| crystal | space group | system | theory | wire grid polarizer contrast ratio at 365 nm [dB] | WGP transmittance at 365 nm [%] |
|---|---|---|---|---|---|
| Pr2HgO2 | I4/mmm | - | Meep, on r²SCAN | 3.0 | 84 |
| Co(SO4)F | P-1 | gap: G0W0, wavelength: 365, period: 100, width: 30, height: 150 | Meep, on r²SCAN+rVV10 with the gap of VASP's G0W0@r²SCAN | 7.5 | 64 |
| CoTe2 | P-3m1 | - | Meep, on r²SCAN+rVV10 | 24.5 | 65 |
| Sr4V3O10 | I4/mmm | - | Meep, on r²SCAN | 9.8 | 76 |